Simulation summary

According to LC-ωPBE, AuCuS<sub>4</sub> in P2/c, no. 13 has an E<sub>onset</sub> (α = 10 μm⁻¹) of 5.587 eV, an optical reflectivity at a wavelength of 589 nm of 20.96 %, a RI at 589 nm of 2.689, an Im(ñ) at 589 nm of 0.000, a RI at 193 nm of 3.402 and an Im(ñ) at 193 nm of 2.744.

At the hybrid DFT (HSE06) level, Cu<sub>2</sub>GeTeSe<sub>2</sub> in Cmc2<sub>1</sub>, no. 36 shows an E<sub>onset</sub> (α = 10 μm⁻¹) of 1.591 eV, an optical reflectivity at a wavelength of 589 nm of 37.36 %, a RI at 589 nm of 3.427, an Im(ñ) at 589 nm of 1.512, a RI at 193 nm of 2.415 and an Im(ñ) at 193 nm of 1.846.

According to TASK, Ga<sub>5</sub>AlN<sub>5</sub>As in P3, no. 143 has an E<sub>onset</sub> (α = 10 μm⁻¹) of 4.239 eV, an optical reflectivity at a wavelength of 589 nm of 17.83 %, a RI at 589 nm of 2.462, an Im(ñ) at 589 nm of 0.000, a RI at 193 nm of 2.673 and an Im(ñ) at 193 nm of 1.177.

At the DFT (r2SCAN) level, SrHfO<sub>3</sub> in P4/mbm, no. 127 shows an E<sub>onset</sub> (α = 10 μm⁻¹) of 5.221 eV, an optical reflectivity at a wavelength of 589 nm of 11.78 %, a RI at 589 nm of 2.045, an Im(ñ) at 589 nm of 0.000, a RI at 193 nm of 2.610 and an Im(ñ) at 193 nm of 0.697.